Simulation summary

formula	symmetry	case	lab value	theory	remark	result
strontium lanthanum gold phosphide SrLaAu₂P₂	P3̄m1	-	-	HSE12s	-	calculated bandgap energy 0.00 eV
Sc₂Au₃Ag intermetallic	P4mm	-	-	PBEsol+SOC	-	D(E) averaged from about 0.2 eV below to about 0.2 eV above E_F 0.334 states/eV per atom
Ta₃Ru intermetallic	Fm3̄m	-	-	HSE	-	D(E) averaged from about 0.2 eV below to about 0.2 eV above E_F 0.470 states/eV per atom; Fermi velocity averaged over the Fermi surface 5.795 10⁵ m/s
CuAgZnSiTe₄	I4̄	-	-	HSE	-	V/N 28.5 Å³ per atom
CrAuTe4	P2/m	-	-	HSE	not the ground state	maximum spin magnetic moment on a single atom 3.396 μB
RuIrAu₂ intermetallic	I4̄m2	-	-	HSE12s	-	lowest zone-center optical phonon frequency (negative if imaginary) 123.5 cm-1
MgZr₂Ir₃ intermetallic	P4/mmm	-	-	PET-OMAD-S (machine-learned potential)	-	lowest zone-center optical phonon frequency (negative if imaginary) 80.39 cm-1
LaY3Ag2	P4/mmm	-	-	SG4	-	ΔE_f -0.20 eV per atom
Mg₂Zn₃Al intermetallic	R3̄m	-1.6% biaxial strain in the (0001) plane	-	PET-OMAD-S (machine-learned potential)	without LO-TO splitting	top zone-centre optical mode 349 cm-1
Ir4SeS3F4	R3m	-	-	rVV10	-	K_0 57 GPa
CsAgPo	P4/nmm	+3% biaxial strain in the (001) plane, other dimensions held	-	r²SCAN	-	lowest zone-center optical phonon frequency (negative if imaginary) 23.13 cm-1
Nb2AlSb3	P-4m2	-	-	TASK	-	D(E) averaged from about 0.2 eV below to about 0.2 eV above E_F 0.182 states/eV per atom
magnesium yttrium iridium silicide Mg₃Y₃IrSi₂	P6̄2m	-	-	GAM	-	ΔE_f -0.33 eV per atom
ScNbCo₄ intermetallic	F4̄3m	+2% biaxial strain in the (110) plane	-	PBEsol+DMFT	-	calculated bandgap energy 0.00 eV
Nb₂Ag intermetallic	I4/mmm	-	-	LAK	-	D(E) averaged from about 0.2 eV below to about 0.2 eV above E_F 0.618 states/eV per atom
Ba₃CuN₂O	P4/mmm	-	-	GGA-PBEsol	-	lowest zone-center optical phonon frequency (negative if imaginary) 61.69 cm-1
In₃Ga₂AsBi₄	Imm2	-	-	GGA-PBEsol	without LO-TO splitting	top zone-centre optical mode 188 cm-1
Mo₃Ru₅ intermetallic	P6̄m2	-	-	GGA-PBEsol	-	D(E) averaged from about 0.2 eV below to about 0.2 eV above E_F 0.904 states/eV per atom; Hill-averaged shear modulus G_H 144.5 GPa; Hill-averaged Young's modulus 375.6 GPa; elastic tensor component C11 497.2 GPa; elastic tensor component C12 237.9 GPa; elastic tensor component C13 188.9 GPa
antimony(III) sulfide	P3̄m1	-	Sb2S3 (Pnma): smallest direct gap 1.72 eV (single crystal, direct, optical absorption)	B3LYP	-	calculated min. direct gap 1.530 eV
Sn₃S₅Se	R3	-	-	DFT-LDA	-	effective mass of electrons 0.30 m_e
In₂H₂I₃Br	Fmm2	-	-	GGA-PBEsol	-	reciprocal of the direction-averaged inverse hole effective mass 0.344 m_e
indium(III) antimonide-I	-	-	thermal conductivity 18 W/(m K) (1e+17 carriers per cm³, 273 K, n-type)	PET-OMAD-S+D3(BJ) (machine-learned potential)	-	κ_l,avg (300 K) 13.80 W/m·K; isotopically pure lattice thermal conductivity κ_pure at 300 K, averaged over x, y and z 13.90 W/m·K
NaLa2C3O9F	P-6m2	-	-	DFT-LDA	-	calculated bandgap energy 3.82 eV
Hg₃Sb₂AsP₃	P31m	-	-	HSE06+D3(BJ)	doubtful: it relaxed to a cell whose proportions differ from the given one's by over 8%	V/N 25.0 Å³ per atom